First-principles data

Ti2HfSiC4 (space group P3m1, no. 156), (0001) plane strained biaxially by +0.8%; GGA-PBEsol; cell volume per atom: 12.9 Å³/atom
AlNiFeTa (space group F-43m, no. 216); HSE; K_0: 194 GPa